Calculated properties

[HSE06 ΔSCF on r2SCAN+rVV10 geometries] pristine (-111) facet of m-ZrO2, surface O atom (bonded to 2 Zr, and to C of the adsorbate; level with the adsorbate-free surface's top heavy atom) beside intact adsorbed acetone, adsorbate coverage of 0.75 per nm² (remark: its lab check passed, but had no case like this; a bond of the surface opens): O 1s BE (vs. E_vac of the adsorbate-free surface, one-point calibration to experiment) = 536.28 eV, ΔBE(O 1s) vs. the substrate peak = 1.10 eV
[r2SCAN ΔSCF on r2SCAN+rVV10 geometries] hydroxylated monoclinic HfO2(-111), with 2.3 terminal OH, 2.3 bridging OH and 2.3 H2O per nm², surface O atom (bonded to 3 Hf, and to Sn of the adsorbate; 1.6 Å below the adsorbate-free surface's top heavy atom) beside the adsorbed product of the step O-H* + Sn(NMe2)4 → O-Sn(NMe2)3* + HNMe2, coverage 0.76 per nm² (remark: its lab check passed, but had no case like this; the product may have lower forms): O 1s BE (vs. E_vac of the adsorbate-free surface, one-point calibration to experiment) = 534.62 eV, ΔBE(O 1s) vs. the substrate peak = -0.12 eV, O 1s initial-state shift vs. the substrate line = -0.04 eV, final-state contribution to the O 1s core-level shift relative to the substrate peak = -0.08 eV